We ran HSE06 on V_O in amorphous Ga-Zn-O (Ga:Zn = 2:1 at. ratio) (168-atom model no. 3) (remark: a learned potential made the glass; not checked against measurements; the RPA puts such levels lower in energy) and found that its (+2/0) charge transition level below the conduction band minimum, between the most stable site of each charge state is 0.07 eV.

We ran r2SCAN+rVV10 on wurtzite AlN with Sc on 8.33% of the cation sites (stress-free, one quasi-random Al44Sc4N48 cell, single domain) and found that its 33 component of the piezoelectric stress tensor e is 1.75 C m⁻², its 31 component of the piezoelectric stress tensor e is -0.64 C m⁻², its 15 component of the piezoelectric stress tensor e is -0.30 C m⁻² and its piezoelectric stress constant e31,f of a clamped thin film is -1.27 C m⁻².